rhombohedral SrLa<sub>2</sub>ZrO<sub>6</sub> (R3, No. 146) by PBEsol => C33 117.3 GPa, C44 45.50 GPa, largest normal-mode wavenumber at the simulation cell's Brillouin-zone center 613.0 1/cm, VRH Poisson's ratio 0.313, longitudinal sound velocity v<sub>l</sub> (polycrystalline) 5.453 km s⁻¹, aggregate shear-wave velocity V<sub>S</sub> 2.846 km s⁻¹
Ge (P42/mnm) by r2SCAN => computed widest DOS gap near the Fermi level E<sub>F</sub> 1.219 eV, computed occupied-unoccupied gap 1.219 eV
monoclinic LiCu<sub>2</sub>TaSe<sub>2</sub>S<sub>2</sub> (P2, No. 3) by r2SCAN => aggregate shear-wave velocity V<sub>S</sub> 1.752 km s⁻¹, Debye temperature from elastic constants 200.7 K
BP (Fmm2) by M06-SX => computed bandgap energy 0.63 eV [expt.: BP (F-43m): band gap = 2.1 eV]
tetragonal YFeSi (P4/nmm, No. 129), neutral Y monovacancy, relative to the pure elements, supercell of 24 atoms by WC (remark: doubtful: it includes the strain energy of another functional's geometry) => ΔE<sub>f</sub> 3.76 eV
tetragonal CaRuRhC<sub>2</sub> (I-4m2, No. 119) by PET-OMAD-S (machine-learned potential) => mean atomic volume 13.7 A^3/atom
ScInN2 (P3m1), Y substituting for Sc (site 2 of 2), 1 in 8 by evGW@r²SCAN => computed widest DOS gap near the Fermi level E<sub>F</sub> 2.090 eV, computed occupied-unoccupied gap 2.090 eV
(10-10)-oriented rhombohedral Nb<sub>3</sub>V<sub>3</sub>Pt<sub>2</sub> surface (R32, No. 155), thickness t = 6.1 Å by HSE06 => computed bandgap energy 0.00 eV
chalcopyrite CuAlTe<sub>2</sub>, Ta-on-Al substitution, 1 of 8 replaced by HISS => computed widest DOS gap near the Fermi level E<sub>F</sub> 1.645 eV, computed occupied-unoccupied gap 1.645 eV, total magnetic moment per cell 2 μ_B, largest local spin magnetic moment μ<sub>spin</sub> 1.393 μ_B [expt.: undoped CuAlTe2 (I-42d): band gap = 2.06 eV]
(100)-oriented tetragonal AgPbSeF surface (P4/nmm, No. 129), thickness t = 8.2 Å by PBEsol => ionisation energy 4.75 eV
(110)-oriented orthorhombic BaIrIn<sub>2</sub> surface (Cmcm, No. 63), thickness t = 4.1 Å by r²SCAN+D3(BJ)-ATM => surface formation energy 0.88 J m⁻²
tetragonal Na<sub>2</sub>SnF<sub>6</sub> (P4<sub>2</sub>/mnm, No. 136), neutral F self-interstitial, relative to the pure elements, supercell of 36 atoms by PBEsol+D3(BJ) (remark: doubtful: it includes the strain energy of another functional's geometry) => ΔE<sub>f</sub> 0.32 eV
hexagonal BaFeO<sub>3</sub>, neutral O monovacancy (site 2 of 2), 30-site supercell by LDA => near-Fermi-level density of states (DOS, window half-width ≈ 0.4 eV) 0.329 states/eV per atom, spin polarization around the Fermi energy -64.95 %, total magnetic moment per cell 19.61 μ_B, largest local spin magnetic moment μ<sub>spin</sub> 3.385 μ_B
orthorhombic TiOCl (Pmmn, No. 59), 2D slab, 1-layer by r²SCAN+D3(BJ) => cleavage energy 0.28 J m⁻²
NiGe, (10-10) film, about 10 Å thick, with Ru for the outermost Ni by LDA => work function φ 4.51 eV
stannite Cu<sub>2</sub>HgGeS<sub>4</sub> (I-42m, No. 121) by r²SCANh => computed widest DOS gap near the Fermi level E<sub>F</sub> 0.925 eV, computed occupied-unoccupied gap 0.925 eV [expt.: Cu2HgGeS4 (high-temperature orthorhombic, Pmn21): band gap = 1.6 eV]
monoclinic Mg<sub>3</sub>Pb<sub>4</sub>S<sub>3</sub>Se<sub>4</sub> (Cm, No. 8), As-on-Se substitution (site 4 of 4), 1 of 12 replaced by PBEsol (remark: doubtful: the moment doesn't fit the electron count, so bands are partly filled on this k-mesh) => total magnetic moment per cell 0.554 μ_B, largest local spin magnetic moment μ<sub>spin</sub> 0.111 μ_B
rhombohedral HfGe<sub>4</sub>SiN<sub>8</sub> (R3m, No. 160), neutral N monovacancy (next to 4 Ge), 28-site supercell by PBEsol => computed occupied-unoccupied gap 0.000 eV
(101)-oriented tetragonal TiNb<sub>2</sub>Ga<sub>4</sub> surface (I4/mmm, No. 139), thickness t = 12.6 Å by optB88-vdW (remark: doubtful: it includes the strain energy of another functional's geometry) => surface formation energy 1.59 J m⁻²
monoclinic InGa<sub>5</sub>AlSb<sub>7</sub> (Cm, No. 8), neutral Ga monovacancy (site 3 of 5), 28-site supercell by r2SCAN => mean outward relaxation of the nearest neighbours around the defect -0.308 angstrom, maximum displacement of a host atom from its unrelaxed position 0.517 angstrom
LaPtGa3 (I4mm), (100) surface, 8.7 Å film by HISS => near-Fermi-level density of states (DOS, window half-width ≈ 0.2 eV) 0.468 states/eV per atom
Zr2MoCu (Fm-3m), neutral H interstitial, 32-atom cell, from the pure elements by HSE06 (remark: doubtful: it includes the strain energy of another functional's geometry) => ΔE<sub>f</sub> -0.41 eV
hexagonal SiO<sub>2</sub> (P6<sub>3</sub>22, No. 182), Na-on-Si substitution, 1 of 12 replaced by HSEsol => total magnetic moment per cell 3 μ_B, largest local spin magnetic moment μ<sub>spin</sub> 0.736 μ_B
trigonal PtNi<sub>3</sub>Si<sub>5</sub> (P3m1, No. 156), Pd-on-Ni substitution (next to 1 Pt and 7 Si), 1 of 12 replaced by r2SCAN => lattice parameter a 3.756 angstrom, lattice parameter c 10.01 angstrom, average nearest-neighbor distance at the 8-coordinate dopant site 2.503 angstrom, change in cell volume per atom 1.783 %